First-principles data

Crystal  Space group  Case  experimental value  Theory  Remark  Result
TiMo3  Fm-3m, #225  -  -  r2SCAN+rVV10  -  near-Fermi-level density of states (DOS, window half-width ≈ 0.2 eV) 0.788 states/eV per atom; mean Fermi speed 5.734 10⁵ m/s
MoCuAl2  P4/mmm, #123  +1.2% equibiaxial strain in (100)  -  r2SCAN  -  near-Fermi-level density of states (DOS, window half-width ≈ 0.2 eV) 0.648 states/eV per atom; mean Fermi speed 3.332 10⁵ m/s; energy difference ΔE with respect to the unstrained lattice 1.893 meV per atom; mean biaxial stress (tension positive) 1.877 GPa
1T-palladium ditelluride  -  shear strain of +1.5% between the [0001] and [1-100] directions  -  r2SCAN  -  near-Fermi-level density of states (DOS, window half-width ≈ 0.2 eV) 0.466 states/eV per atom; mean Fermi speed 6.254 10⁵ m/s; energy difference ΔE with respect to the unstrained lattice 0.276 meV per atom; shearing stress 0.164 GPa
YPt3B2  P6/mmm, #191  -  -  r2SCAN+SOC  -  near-Fermi-level density of states (DOS, window half-width ≈ 0.2 eV) 0.548 states/eV per atom
SnWSe4  P2/m  -  -  vdW-DF-cx  -  near-Fermi-level density of states (DOS, window half-width ≈ 0.2 eV) 0.379 states/eV per atom
YNi2O6  P-31m, #162  -  -  WC  -  near-Fermi-level density of states (DOS, window half-width ≈ 0.2 eV) 0.773 states/eV per atom; spin polarisation near the Fermi level -31.29 %; highest spin moment of any atom 0.102 μB
A15 V3Pd  -  +0.5% [111] uniaxial strain  -  r2SCAN  -  near-Fermi-level density of states (DOS, window half-width ≈ 0.2 eV) 1.503 states/eV per atom; energy difference ΔE with respect to the unstrained lattice 0.199 meV per atom; uniaxial stress (tension positive) 0.940 GPa
AuZn5  P4/mmm, #123  -  -  TPSS  -  near-Fermi-level density of states (DOS, window half-width ≈ 0.2 eV) 0.287 states/eV per atom
NaNbF3  Imma, #74  -  -  N12  doubtful: a missing or small moment may come from starting with too little spin, or none  near-Fermi-level density of states (DOS, window half-width ≈ 0.2 eV) 0.669 states/eV per atom
WCo3Si5  I-4m2, #119  +0.8% equibiaxial strain in (001)  -  r2SCAN  -  near-Fermi-level density of states (DOS, window half-width ≈ 0.2 eV) 0.264 states/eV per atom; energy difference ΔE with respect to the unstrained lattice 1.520 meV per atom; mean biaxial stress (tension positive) 2.502 GPa
RuO2  P42/mnm  -  -  TPSS  -  near-Fermi-level density of states (DOS, window half-width ≈ 0.2 eV) 0.536 states/eV per atom
CdMnO3  I4/mcm, #140  in the CdTiO3 lattice  -  optPBE-vdW  -  near-Fermi-level density of states (DOS, window half-width ≈ 0.2 eV) 0.182 states/eV per atom; spin polarisation near the Fermi level 79.32 %; highest spin moment of any atom 2.772 μB
FePd2Ni  I4/mmm, #139  -  -  BLYP  -  near-Fermi-level density of states (DOS, window half-width ≈ 0.2 eV) 1.038 states/eV per atom; mean Fermi speed 2.443 10⁵ m/s; spin polarisation near the Fermi level -69.45 %; highest spin moment of any atom 3.224 μB
Ni2FeCo  I-4m2  -  -  SOGGA  -  near-Fermi-level density of states (DOS, window half-width ≈ 0.2 eV) 1.027 states/eV per atom; mean Fermi speed 2.560 10⁵ m/s; spin polarisation near the Fermi level -65.71 %; highest spin moment of any atom 2.601 μB
NbMoTe4  Amm2, #38  -  -  BEEF-vdW  -  near-Fermi-level density of states (DOS, window half-width ≈ 0.2 eV) 0.672 states/eV per atom
K2Li2CuPdS4  Cm, #8  -  -  PBEsol  -  near-Fermi-level density of states (DOS, window half-width ≈ 0.2 eV) 0.237 states/eV per atom
Ru2NiSn3  Cmmm, #65  in the Fe2NiSn3 lattice  -  HSE06  -  near-Fermi-level density of states (DOS, window half-width ≈ 0.2 eV) 0.312 states/eV per atom; highest spin moment of any atom 0.944 μB
FeB-type zirconium monogermanide  -  (001) in-plane biaxial strain of -2.25%, no out-of-plane cell relaxation  -  rMS-RPBEl  -  near-Fermi-level density of states (DOS, window half-width ≈ 0.2 eV) 0.214 states/eV per atom
La3Rh2CdGa2  Amm2, #38  -  -  HSE06  -  near-Fermi-level density of states (DOS, window half-width ≈ 0.2 eV) 0.557 states/eV per atom
ferrous sulfide  P-6m2, #187  at a pressure of 6 GPa  FeS (NiAs type, P63/mmc) at ambient pressure: magnetic anisotropy constant 0.01 MJ/m³; FeS (hexagonal) at ambient pressure: ordered moment 4 μB (for Fe, neutron diffraction)  PBEsol  not the ground state  near-Fermi-level density of states (DOS, window half-width ≈ 0.2 eV) 0.971 states/eV per atom; mean Fermi speed 2.698 10⁵ m/s; spin polarisation near the Fermi level -36.48 %; highest spin moment of any atom 1.871 μB; magnetocrystalline anisotropy K per atom (K > 0 for an easy axis) 0.319 meV per atom; magnetocrystalline anisotropy energy per unit volume (positive values favor an easy axis) 4.221 MJ/m³
Zr2PdCu  P4/mmm, #123  -  -  MS-PBEl  -  near-Fermi-level density of states (DOS, window half-width ≈ 0.2 eV) 1.041 states/eV per atom; mean Fermi speed 3.309 10⁵ m/s
Sn3Ge3Si2  R3m  -  -  optB88-vdW  -  near-Fermi-level density of states (DOS, window half-width ≈ 0.2 eV) 0.115 states/eV per atom
ordered In0.75Al0.25P  R-3m, #166  -  -  LDA (VWN)  doubtful  near-Fermi-level density of states (DOS, window half-width ≈ 0.2 eV) 0.492 states/eV per atom
ordered Ta0.5Nb0.5Ir3  P-6m2, #187  +3% equibiaxial strain in (0001)  -  LDA  -  near-Fermi-level density of states (DOS, window half-width ≈ 0.2 eV) 0.424 states/eV per atom